Computed values

hexagonal zirconium nitride [P6_3/mmc, no. 194], (11-20) biaxial strain, ε = -1% by r²SCAN → cell length a 3.168 angstrom, unit-cell parameter c 5.433 angstrom, crystallographic density Dx 7.346 g/cm^3, mean nearest-neighbor separation 2.270 angstrom, shortest Zr–neighbor distance in the first coordination shell 2.270 angstrom, maximum first-shell Zr–neighbour separation r_max 2.291 angstrom; vs experiment: unstrained ZrN (Fm-3m): density = 7.32 g/cm³ (theoretical density)
tetragonal NiZnSn4 [I4/mcm, no. 140] by GGA-PBE → cell length a 6.633 angstrom, unit-cell parameter c 12.02 angstrom